Relaxed structures from a DFT study of interstitial H near the interface of amorphous La2O3 on amorphous HfO2

They can include metastable forms and reference structures, such as a clean host or a free molecule. Learned potentials proposed many of the starting structures, and made any amorphous part.

A periodic cell (HHf40La36O134, net moment 1 μB), relaxed in r2SCAN:
211
Lattice="11 0 0 0 11 0 0 0 24.8596" pbc="T T T"
La 1.967 9.278 0.036
O 4.432 6.214 0.3
Hf 9.625 7.172 0.287
O 8.263 2.237 0.363
La 1.171 4.864 0.368
O 0.541 7.504 0.77
La 7.631 10.621 0.922
O 0.707 10.905 0.876
La 4.446 1.984 1.112
La 7.524 4.432 1.424
O 8.865 8.572 1.429
O 0.297 3.035 1.536
O 9.541 5.619 1.608
O 5.906 8.648 1.561
O 2.874 8.633 2.022
O 6.066 0.648 2.322
O 4.317 3.747 2.537
La 4.036 6.039 2.775
O 1.531 5.639 2.89
La 0.807 0.771 2.984
O 6.409 5.871 2.982
O 3.278 0.875 3.148
La 0.813 7.9 3.194
La 4.58 9.824 3.201
O 9.469 0.217 3.376
La 7.736 7.808 3.4
O 8.144 3.551 3.526
La 10.622 4.197 3.498
La 7.589 1.288 4.085
O 9.822 7.765 4.412
O 1.107 9.934 4.419
O 1.043 2.614 4.503
O 6.699 9.555 4.545
La 3.506 2.778 4.584
O 4.129 5.096 5.008
O 3.955 8.262 4.958
La 6.507 4.648 5.086
O 5.817 2.406 5.494
La 9.908 10.027 5.636
O 7.337 6.744 5.653
O 10.047 4.2 5.9
O 8.675 0.944 6.217
La 2.721 10.309 6.206
H 9.193 3.902 6.309
O 0.722 7.431 6.54
La 5.791 8.312 6.507
La 2.763 6.328 6.604
O 2.848 1.735 6.691
La 9.542 6.559 6.657
La 0.578 2.375 6.931
O 0.628 10.709 7.14
O 5.106 10.435 7.16
La 6.718 1.13 7.478
O 9.059 8.766 7.535
O 1.738 4.375 7.642
O 3.148 8.514 7.797
O 4.484 5.49 8.047
La 3.882 3.241 8.383
La 0.676 8.714 8.541
O 6.456 2.876 8.944
O 9.625 6.179 8.987
O 5.971 7.98 9.097
O 0.525 2.192 9.29
La 4.401 9.825 9.424
O 7.447 0.007 9.498
La 7.715 4.785 9.618
O 4.285 1.161 9.669
La 8.125 8.75 9.685
La 0.557 4.837 9.916
O 1.776 6.955 9.983
O 2.118 10.149 9.98
La 4.074 6.441 10.09
La 9.645 0.948 10.19
O 10.272 9.611 10.334
O 2.853 3.909 10.421
O 9.334 3.504 10.557
La 2.094 1.27 10.791
La 6.059 1.865 11.164
O 5.795 4.218 11.221
O 3.933 8.51 11.581
O 7.827 5.972 11.77
La 1.337 8.783 11.765
O 8.285 1.254 12.086
O 0.026 1.297 12.228
O 7.67 9.573 12.329
O 3.841 1.651 12.391
O 0.911 4.665 12.44
O 10.783 7.113 12.378
O 4.346 5.886 12.47
La 3.112 3.873 12.831
La 9.618 3.271 12.882
Hf 6.352 5.185 12.898
La 8.658 7.699 13.121
O 2.033 10.735 13.183
O 7.198 3.348 13.376
Hf 4.208 7.706 13.384
Hf 8.005 0.039 13.594
O 6.01 0.784 13.628
O 2.195 7.519 13.642
O 6.214 7.233 13.712
Hf 0.718 6.175 13.847
Hf 3.876 0.39 14.015
Hf 0.392 0.564 14.129
O 9.857 9.9 14.141
O 4.401 9.455 14.446
O 9.555 1.521 14.536
O 5.219 4.395 14.539
O 1.303 2.294 14.613
O 10.571 4.574 14.745
O 7.874 5.851 14.849
O 2.363 5.044 14.912
Hf 6.266 2.485 14.958
O 10.286 7.255 15.044
O 4.157 2.03 15.074
O 4.441 7.077 15.525
O 7.626 8.987 15.463
O 7.472 0.811 15.682
Hf 6.553 7.145 15.784
O 2.687 10.886 15.896
Hf 1.105 3.711 15.979
O 8.06 3.362 16.077
Hf 9.691 8.949 16.063
O 10.964 0.06 16.205
Hf 4.101 4.912 16.151
Hf 9.359 5.435 16.168
Hf 3.941 9.116 16.431
O 5.099 0.044 16.476
Hf 9.265 1.468 16.657
O 5.435 3.028 16.891
O 2.887 3.448 16.894
O 0.372 5.686 16.905
Hf 6.816 10.293 17.041
O 8.647 7.2 17.056
Hf 3.752 1.55 17.178
O 10.659 2.93 17.177
O 5.917 5.592 17.236
O 2.214 8.393 17.198
O 5.745 8.476 17.257
O 8.815 10.473 17.435
Hf 1.429 10.368 17.544
O 3.321 6.062 17.662
O 10.829 8.952 17.733
Hf 7.09 3.678 17.878
O 1.829 1.399 18.045
O 8.738 4.901 18.076
O 7.896 1.841 18.214
Hf 1.404 6.636 18.3
O 3.475 10.348 18.264
O 1.408 4.538 19.016
Hf 4.82 6.281 18.983
O 6.231 10.37 18.987
O 4.592 1.726 19.147
O 10.108 1.075 19.159
Hf 0.564 2.658 19.177
Hf 8.862 6.552 19.192
O 8.45 8.539 19.216
Hf 9.838 10.037 19.323
O 0.922 10.323 19.555
O 6.829 6.536 19.674
O 10.833 6.995 19.652
O 7.012 3.442 19.88
O 4.428 4.587 19.855
Hf 4.451 10.829 19.946
O 2.694 6.679 20.103
O 4.76 7.987 20.075
Hf 6.664 8.669 20.146
Hf 8.43 1.887 20.35
O 9.928 3.337 20.313
Hf 5.235 2.871 20.804
Hf 2.412 4.712 20.834
O 8.449 10.782 20.776
O 1.708 2.639 20.854
O 10.326 9.163 21.237
O 3.138 9.692 21.159
O 9.049 5.901 21.279
O 5.724 9.996 21.408
O 0.626 5.252 21.495
Hf 1.208 9.994 21.471
O 4.109 1.102 21.662
O 6.688 1.702 21.655
Hf 3.592 7.688 21.837
O 7.544 7.993 21.799
Hf 10.803 7.071 21.915
O 3.705 3.539 22.059
Hf 10.103 4.081 22.27
O 6.094 4.287 22.278
O 9.084 2.23 22.412
O 1.52 8.171 22.426
Hf 7.33 5.983 22.463
Hf 8.543 9.623 22.53
O 2.964 5.891 22.603
O 1.084 0.476 22.707
O 5.357 6.736 22.681
Hf 2.454 2.073 22.857
Hf 4.997 10.772 23.121
O 9.675 8.128 23.337
O 0.643 3.179 23.366
O 8.376 4.441 23.403
Hf 7.255 2.611 23.475
Hf 4.486 4.818 23.614
O 10.594 5.802 23.642
O 4.115 8.879 23.642
O 6.707 9.491 23.83
O 9.088 10.785 23.963
O 3.36 0.628 24.129
O 6.062 1.024 24.225
O 3.062 3.477 24.45
O 7.412 6.673 24.427
La 10.466 1.51 24.585
Hf 5.691 7.812 24.632
O 5.856 3.675 24.723

A periodic cell (HHf40La36O134, charge +1), relaxed in r2SCAN:
211
Lattice="11 0 0 0 11 0 0 0 24.8596" pbc="T T T"
La 1.963 9.304 0.033
O 4.425 6.207 0.31
Hf 9.63 7.185 0.289
O 8.251 2.226 0.362
La 1.169 4.869 0.358
O 0.546 7.516 0.767
La 7.611 10.612 0.896
O 0.706 10.928 0.908
La 4.435 1.988 1.108
La 7.549 4.432 1.377
O 8.868 8.578 1.448
O 0.27 3.07 1.575
O 9.546 5.641 1.626
O 5.908 8.629 1.575
O 2.871 8.655 2.028
O 6.043 0.628 2.314
O 4.248 3.75 2.533
La 4.033 6.039 2.776
La 0.803 0.802 3.006
O 1.514 5.674 2.955
O 6.423 5.851 3
O 3.268 0.874 3.208
La 0.802 7.931 3.184
La 4.573 9.82 3.205
O 9.486 0.207 3.425
La 7.745 7.81 3.4
O 8.142 3.512 3.472
La 10.601 4.229 3.505
La 7.573 1.258 4.051
O 9.812 7.762 4.427
O 1.093 9.956 4.441
O 0.989 2.673 4.55
La 3.501 2.8 4.598
O 6.748 9.556 4.577
La 6.558 4.63 5.033
O 4.183 5.095 5.007
O 3.972 8.262 4.968
O 5.847 2.402 5.468
La 9.912 10.066 5.647
O 7.365 6.662 5.754
H 9.128 3.242 5.992
O 9.594 4.098 6.023
O 8.732 1.111 6.231
La 2.732 10.33 6.202
O 0.745 7.464 6.518
La 5.803 8.292 6.526
La 2.779 6.353 6.573
La 9.608 6.554 6.632
O 2.855 1.758 6.707
La 0.579 2.382 6.961
O 0.634 10.751 7.148
O 5.117 10.428 7.159
La 6.715 1.122 7.466
O 9.089 8.756 7.528
O 1.677 4.418 7.596
O 3.15 8.538 7.802
O 4.463 5.533 8.042
La 3.916 3.276 8.377
La 0.701 8.744 8.537
O 6.501 3.011 8.742
O 9.599 6.106 8.935
O 5.986 8.008 9.087
O 0.545 2.235 9.313
La 4.41 9.841 9.427
O 7.473 0.052 9.492
O 4.359 1.2 9.653
La 7.724 4.824 9.669
La 8.131 8.79 9.685
La 0.565 4.84 9.924
O 1.755 6.977 9.981
O 2.132 10.183 9.984
La 4.044 6.457 10.093
La 9.679 0.958 10.213
O 10.286 9.608 10.325
O 2.875 3.954 10.402
O 9.316 3.493 10.566
La 2.123 1.292 10.8
La 6.091 1.866 11.193
O 5.833 4.195 11.213
O 3.932 8.51 11.576
O 7.839 5.965 11.777
La 1.336 8.797 11.774
O 8.304 1.25 12.094
O 0.05 1.296 12.229
O 7.691 9.576 12.313
O 3.872 1.659 12.381
O 0.921 4.662 12.438
O 10.787 7.112 12.373
O 4.365 5.879 12.458
La 3.119 3.877 12.845
La 9.632 3.265 12.902
Hf 6.36 5.183 12.912
La 8.666 7.702 13.128
O 2.052 10.751 13.174
O 7.204 3.342 13.378
Hf 4.215 7.703 13.381
Hf 8.025 0.032 13.603
O 6.024 0.784 13.611
O 2.201 7.518 13.633
O 6.221 7.23 13.707
Hf 0.722 6.177 13.847
Hf 3.891 0.386 14.012
Hf 0.413 0.566 14.146
O 9.871 9.894 14.138
O 4.408 9.451 14.439
O 9.568 1.51 14.539
O 5.218 4.393 14.534
O 1.304 2.305 14.615
O 10.576 4.578 14.745
O 7.873 5.843 14.844
O 2.367 5.048 14.911
Hf 6.272 2.48 14.962
O 10.289 7.253 15.043
O 4.162 2.03 15.065
O 4.445 7.076 15.519
O 7.631 8.99 15.453
O 7.478 0.808 15.678
Hf 6.559 7.147 15.785
O 2.683 10.884 15.885
Hf 1.108 3.719 15.99
O 8.062 3.357 16.078
Hf 9.697 8.949 16.067
O 10.966 0.052 16.209
Hf 4.106 4.915 16.154
Hf 9.36 5.435 16.168
Hf 3.94 9.114 16.426
O 5.098 0.045 16.462
Hf 9.268 1.466 16.669
O 5.436 3.028 16.887
O 2.893 3.45 16.892
O 0.373 5.685 16.907
Hf 6.814 10.295 17.04
O 8.641 7.199 17.052
Hf 3.752 1.55 17.175
O 10.658 2.932 17.176
O 5.917 5.592 17.236
O 2.216 8.392 17.198
O 5.747 8.478 17.25
O 8.814 10.464 17.433
Hf 1.431 10.366 17.547
O 3.32 6.062 17.663
O 10.832 8.945 17.738
Hf 7.088 3.68 17.877
O 1.83 1.4 18.041
O 8.738 4.899 18.076
O 7.882 1.835 18.211
Hf 1.402 6.639 18.302
O 3.477 10.348 18.257
O 1.406 4.532 19.018
Hf 4.818 6.278 18.985
O 6.227 10.366 18.985
O 10.099 1.076 19.132
O 4.588 1.724 19.146
Hf 0.562 2.653 19.177
Hf 8.859 6.548 19.196
O 8.449 8.534 19.22
Hf 9.835 10.036 19.319
O 0.917 10.333 19.558
O 6.826 6.534 19.673
O 10.83 6.988 19.659
O 7.007 3.442 19.879
O 4.422 4.585 19.859
Hf 4.448 10.827 19.945
O 2.685 6.677 20.108
O 4.755 7.982 20.079
Hf 6.659 8.665 20.144
Hf 8.423 1.885 20.342
O 9.925 3.327 20.317
Hf 5.228 2.868 20.8
Hf 2.405 4.707 20.835
O 8.452 10.785 20.773
O 1.699 2.634 20.862
O 10.323 9.16 21.237
O 3.135 9.69 21.161
O 9.044 5.893 21.287
O 5.723 9.994 21.407
O 0.62 5.244 21.503
Hf 1.204 9.994 21.472
O 6.681 1.698 21.648
O 4.1 1.098 21.663
Hf 3.583 7.685 21.839
O 7.537 7.991 21.802
Hf 10.802 7.067 21.914
O 3.701 3.536 22.061
Hf 10.094 4.076 22.274
O 6.095 4.28 22.286
O 9.073 2.228 22.416
O 1.515 8.171 22.429
Hf 7.328 5.982 22.473
Hf 8.543 9.62 22.521
O 2.956 5.888 22.611
O 1.079 0.466 22.723
O 5.353 6.728 22.691
Hf 2.447 2.069 22.858
Hf 4.987 10.766 23.117
O 9.668 8.121 23.335
O 0.631 3.176 23.38
O 8.37 4.437 23.423
Hf 7.243 2.605 23.464
Hf 4.48 4.815 23.612
O 4.107 8.875 23.647
O 10.592 5.799 23.654
O 6.698 9.485 23.833
O 9.093 10.773 23.963
O 3.354 0.625 24.138
O 6.054 1.021 24.219
O 7.409 6.672 24.439
O 3.05 3.472 24.451
La 10.453 1.508 24.592
Hf 5.68 7.804 24.636
O 5.844 3.667 24.73

A periodic cell (HHf40La36O134, charge -1), relaxed in r2SCAN:
211
Lattice="11 0 0 0 11 0 0 0 24.8596" pbc="T T T"
La 1.986 9.265 0.04
O 4.429 6.2 0.288
Hf 9.635 7.157 0.273
O 8.271 2.216 0.352
La 1.193 4.844 0.383
O 0.548 7.499 0.749
La 7.643 10.605 0.934
O 0.733 10.897 0.871
La 4.424 1.962 1.12
La 7.543 4.408 1.41
O 8.875 8.561 1.404
O 0.306 3.025 1.506
O 9.533 5.628 1.61
O 5.912 8.62 1.558
O 2.888 8.602 2.018
O 6.045 0.634 2.291
O 4.185 3.74 2.498
La 4.033 6.022 2.783
O 1.523 5.646 2.867
O 6.4 5.815 2.943
La 0.791 0.756 2.993
O 3.271 0.854 3.158
La 0.792 7.896 3.172
La 4.577 9.802 3.215
O 9.451 0.177 3.296
La 7.737 7.756 3.357
O 8.142 3.517 3.491
La 10.611 4.205 3.5
La 7.582 1.258 4.059
O 9.819 7.741 4.384
O 1.11 9.914 4.408
O 1.01 2.589 4.497
O 6.74 9.557 4.472
La 3.479 2.775 4.589
O 4.116 5.079 5.006
O 3.991 8.297 4.997
La 6.537 4.607 5.094
O 5.802 2.38 5.458
O 7.316 6.716 5.572
La 9.875 9.996 5.619
O 10.076 4.323 5.798
O 8.687 0.911 6.124
La 2.714 10.332 6.213
H 9.305 4.037 6.431
La 5.978 8.413 6.508
La 2.785 6.38 6.596
O 0.676 7.458 6.601
O 2.795 1.76 6.692
La 9.48 6.573 6.674
La 0.489 2.432 6.929
O 0.587 10.676 7.142
O 5.118 10.488 7.169
O 8.556 8.818 7.317
La 6.787 1.194 7.48
O 1.688 4.411 7.674
O 3.113 8.551 7.819
O 4.42 5.498 8.052
La 3.838 3.231 8.373
La 0.735 8.71 8.578
O 6.348 2.921 8.947
O 9.435 6.558 9.038
O 5.948 7.974 9.147
O 0.585 2.202 9.302
La 4.425 9.846 9.41
O 7.417 0.099 9.516
La 7.736 4.778 9.602
La 8.148 8.713 9.617
O 4.244 1.173 9.692
La 0.608 4.809 9.908
O 1.792 6.949 10.017
O 2.145 10.134 10.011
La 4.104 6.449 10.097
La 9.633 0.988 10.151
O 10.261 9.679 10.257
O 2.829 3.92 10.441
O 9.385 3.572 10.577
La 2.086 1.257 10.807
La 6.046 1.864 11.133
O 5.797 4.232 11.235
O 3.939 8.518 11.605
O 7.885 5.907 11.845
La 1.366 8.78 11.783
O 8.288 1.278 12.079
O 0.024 1.319 12.243
O 7.671 9.578 12.34
O 3.84 1.655 12.409
O 10.799 7.143 12.399
O 0.918 4.682 12.455
O 4.348 5.888 12.49
La 3.116 3.878 12.833
La 9.606 3.301 12.878
Hf 6.359 5.172 12.913
La 8.656 7.7 13.112
O 2.031 10.733 13.2
O 7.195 3.337 13.398
Hf 4.22 7.705 13.395
Hf 8.007 0.055 13.575
O 6.009 0.778 13.635
O 6.226 7.23 13.721
O 2.207 7.524 13.666
Hf 0.725 6.183 13.858
Hf 3.877 0.388 14.019
Hf 0.382 0.579 14.12
O 9.855 9.913 14.145
O 9.559 1.54 14.547
O 4.411 9.456 14.462
O 1.321 2.291 14.628
O 5.219 4.386 14.554
O 10.58 4.578 14.756
O 2.37 5.047 14.927
O 7.875 5.842 14.876
Hf 6.266 2.473 14.967
O 4.162 2.02 15.089
O 10.283 7.258 15.052
O 4.453 7.076 15.539
O 7.632 8.978 15.481
O 7.479 0.804 15.687
Hf 6.563 7.141 15.794
O 2.701 10.881 15.912
Hf 1.113 3.709 15.983
O 8.066 3.356 16.088
Hf 9.697 8.956 16.06
O 10.969 0.058 16.208
Hf 4.106 4.907 16.159
Hf 9.366 5.434 16.178
Hf 3.952 9.113 16.443
O 5.11 0.041 16.496
Hf 9.271 1.467 16.654
O 5.441 3.02 16.904
O 2.893 3.445 16.904
O 0.379 5.691 16.912
Hf 6.828 10.289 17.047
O 8.657 7.195 17.071
Hf 3.756 1.544 17.184
O 10.665 2.928 17.182
O 5.922 5.584 17.246
O 2.22 8.389 17.202
O 5.754 8.469 17.276
O 8.824 10.474 17.442
Hf 1.434 10.364 17.544
O 3.327 6.061 17.669
O 10.834 8.949 17.732
Hf 7.096 3.674 17.883
O 1.833 1.393 18.05
O 8.747 4.894 18.085
O 7.905 1.837 18.22
Hf 1.411 6.638 18.303
O 3.479 10.338 18.276
O 1.414 4.535 19.016
Hf 4.828 6.277 18.985
O 6.24 10.37 18.994
O 10.12 1.068 19.171
O 4.596 1.72 19.152
Hf 0.568 2.655 19.178
Hf 8.869 6.55 19.194
O 8.456 8.536 19.219
Hf 9.847 10.031 19.327
O 0.932 10.31 19.557
O 6.836 6.53 19.674
O 10.84 6.993 19.655
O 7.021 3.439 19.884
O 4.435 4.581 19.854
Hf 4.459 10.823 19.952
O 2.698 6.674 20.107
O 4.764 7.982 20.077
Hf 6.668 8.664 20.144
O 9.934 3.332 20.315
Hf 8.438 1.879 20.352
O 1.717 2.631 20.849
Hf 5.243 2.864 20.804
Hf 2.418 4.704 20.833
O 8.456 10.774 20.779
O 10.333 9.157 21.238
O 3.148 9.685 21.167
O 9.055 5.893 21.278
O 5.734 9.988 21.409
O 0.63 5.239 21.489
Hf 1.216 9.982 21.473
O 6.695 1.691 21.647
O 4.118 1.094 21.663
Hf 3.598 7.675 21.841
O 7.543 7.983 21.795
Hf 10.81 7.059 21.913
O 3.711 3.53 22.051
Hf 10.111 4.069 22.276
O 6.099 4.273 22.279
O 9.089 2.218 22.411
O 1.526 8.159 22.427
Hf 7.334 5.973 22.458
Hf 8.542 9.613 22.532
O 2.967 5.878 22.602
O 1.087 0.468 22.7
O 5.36 6.721 22.67
Hf 2.461 2.062 22.851
Hf 5.002 10.757 23.123
O 9.669 8.107 23.321
O 0.649 3.163 23.356
O 8.379 4.428 23.401
Hf 7.258 2.594 23.474
Hf 4.492 4.801 23.616
O 10.604 5.786 23.638
O 4.123 8.862 23.64
O 6.712 9.477 23.83
O 9.099 10.764 23.965
O 3.362 0.609 24.124
O 6.067 1.012 24.214
O 3.066 3.455 24.431
O 7.414 6.659 24.417
La 10.479 1.494 24.587
Hf 5.695 7.794 24.632
O 5.855 3.655 24.723

A periodic cell (HHf40La36O134, charge +1), relaxed in r2SCAN:
211
Lattice="11 0 0 0 11 0 0 0 24.8596" pbc="T T T"
La 1.946 9.284 0.021
O 4.43 6.215 0.305
Hf 9.617 7.179 0.285
O 8.244 2.241 0.355
La 1.141 4.843 0.415
O 0.526 7.514 0.78
La 7.612 10.622 0.906
O 0.698 10.91 0.878
La 4.438 1.993 1.11
La 7.512 4.435 1.387
O 8.841 8.577 1.425
O 0.276 3.022 1.543
O 9.509 5.642 1.62
O 5.901 8.638 1.561
O 2.867 8.639 2.003
O 6.031 0.624 2.316
O 4.329 3.743 2.559
La 4.024 6.049 2.79
O 1.54 5.652 2.91
La 0.776 0.801 2.971
O 6.41 5.867 3.01
O 3.253 0.871 3.205
La 0.827 7.906 3.188
La 4.551 9.814 3.182
O 9.447 0.207 3.381
La 7.74 7.799 3.377
O 8.082 3.514 3.472
La 10.541 4.228 3.564
La 7.558 1.268 4.073
O 9.811 7.75 4.405
O 1.093 9.953 4.413
O 0.994 2.626 4.528
La 3.491 2.792 4.592
O 6.683 9.515 4.553
O 3.936 8.184 4.903
La 6.536 4.616 5.034
O 4.141 5.085 5.035
O 5.817 2.399 5.523
La 9.903 10.036 5.62
O 9.988 4.303 5.838
O 7.335 6.654 5.76
O 8.655 0.953 6.205
La 2.681 10.43 6.17
La 5.739 8.299 6.439
O 0.745 7.447 6.526
La 2.756 6.352 6.592
La 9.621 6.492 6.568
O 2.753 1.845 6.725
La 0.387 2.584 6.838
O 5.072 10.445 7.125
O 0.625 10.712 7.123
La 6.729 1.062 7.488
O 9.104 8.792 7.55
O 1.585 4.424 7.776
O 3.126 8.569 7.757
O 4.414 5.485 8.07
La 3.817 3.235 8.375
La 0.707 8.774 8.486
O 6.525 2.913 8.84
O 9.398 6.242 8.951
O 5.925 7.944 9.041
O 0.113 1.996 9.316
La 4.393 9.862 9.389
O 4.254 1.188 9.649
La 8.148 8.361 9.564
O 7.29 10.961 9.577
La 7.752 4.694 9.702
H 10.514 2.668 9.757
O 1.852 7.03 10.009
O 2.072 10.201 9.995
La 0.632 5.066 10.068
La 4.198 6.496 10.083
La 9.455 0.419 10.44
O 2.731 3.765 10.445
O 10.263 9.269 10.415
O 9.56 3.638 10.589
La 2.048 1.28 10.857
La 6.031 1.798 11.165
O 5.848 4.154 11.258
O 7.708 6.147 11.625
O 3.976 8.53 11.571
La 1.375 8.761 11.774
O 8.262 1.333 12.156
O 0.006 1.122 12.274
O 10.827 6.998 12.338
O 7.9 9.698 12.296
O 3.856 1.616 12.376
O 4.404 5.892 12.446
O 0.992 4.63 12.49
La 9.754 3.178 12.919
La 3.185 3.861 12.87
Hf 6.41 5.229 12.911
La 8.731 7.755 13.069
O 2.085 10.738 13.186
O 7.297 3.429 13.421
Hf 4.237 7.712 13.379
O 6.047 0.818 13.639
O 2.221 7.511 13.644
Hf 8.046 0.088 13.694
O 6.25 7.295 13.693
Hf 0.75 6.159 13.883
Hf 3.916 0.398 14.039
Hf 0.465 0.491 14.225
O 9.947 9.865 14.201
O 4.418 9.456 14.438
O 5.243 4.433 14.519
O 9.57 1.451 14.576
O 1.262 2.313 14.595
O 10.576 4.563 14.746
O 7.883 5.875 14.787
O 2.385 5.042 14.919
O 4.161 2.084 15.045
Hf 6.301 2.55 14.955
O 10.29 7.242 15.02
O 7.629 9.057 15.417
O 4.464 7.083 15.508
O 7.464 0.873 15.723
Hf 6.582 7.186 15.762
O 2.647 10.898 15.858
Hf 1.115 3.716 15.996
O 8.077 3.412 16.095
Hf 9.34 5.421 16.143
Hf 9.682 8.916 16.087
Hf 4.127 4.923 16.157
O 10.976 0.101 16.277
O 5.071 0.062 16.418
Hf 3.937 9.117 16.416
Hf 9.28 1.472 16.725
O 5.444 3.066 16.877
O 2.9 3.462 16.899
O 0.369 5.694 16.883
O 8.602 7.208 17.004
Hf 6.798 10.336 17.034
Hf 3.758 1.576 17.177
O 10.661 2.956 17.183
O 5.928 5.617 17.231
O 2.215 8.401 17.193
O 5.753 8.51 17.224
O 8.801 10.459 17.429
O 3.324 6.072 17.647
Hf 1.437 10.374 17.563
O 10.833 8.942 17.742
Hf 7.087 3.714 17.895
O 1.845 1.418 18.041
O 8.747 4.924 18.077
O 7.858 1.856 18.222
O 3.485 10.364 18.238
Hf 1.399 6.636 18.293
O 1.404 4.543 19.006
Hf 4.812 6.287 18.982
O 6.224 10.384 18.976
O 10.081 1.093 19.076
O 4.599 1.738 19.133
Hf 0.566 2.665 19.178
Hf 8.861 6.552 19.214
O 8.449 8.536 19.204
Hf 9.826 10.048 19.314
O 10.834 6.988 19.648
O 0.903 10.37 19.56
O 6.82 6.541 19.672
O 4.42 4.588 19.846
O 7.014 3.469 19.892
Hf 4.445 10.839 19.942
O 2.695 6.682 20.089
O 4.754 8.001 20.059
Hf 6.659 8.675 20.134
Hf 8.417 1.899 20.346
O 9.93 3.327 20.315
Hf 5.225 2.882 20.804
Hf 2.406 4.718 20.833
O 8.458 10.797 20.765
O 1.703 2.645 20.854
O 3.125 9.698 21.137
O 10.321 9.161 21.224
O 9.042 5.905 21.273
O 5.719 10.004 21.395
O 0.618 5.251 21.493
Hf 1.199 10 21.469
O 6.68 1.705 21.642
O 4.1 1.107 21.651
Hf 3.587 7.697 21.829
O 7.537 8 21.787
Hf 10.803 7.072 21.92
O 3.694 3.542 22.06
Hf 10.097 4.083 22.277
O 6.079 4.292 22.279
O 9.07 2.236 22.41
O 1.516 8.175 22.42
Hf 7.317 5.989 22.459
Hf 8.539 9.626 22.522
O 2.961 5.9 22.586
O 1.077 0.474 22.711
O 5.348 6.746 22.675
Hf 2.441 2.08 22.86
Hf 4.987 10.777 23.113
O 9.67 8.135 23.332
O 0.63 3.177 23.367
O 8.361 4.446 23.402
Hf 7.242 2.613 23.465
Hf 4.467 4.824 23.617
O 10.584 5.805 23.645
O 4.102 8.886 23.632
O 6.695 9.494 23.82
O 9.078 10.784 23.957
O 3.354 0.638 24.126
O 6.051 1.028 24.218
O 7.4 6.679 24.42
O 3.047 3.486 24.457
La 10.45 1.511 24.583
Hf 5.677 7.815 24.625
O 5.835 3.67 24.716
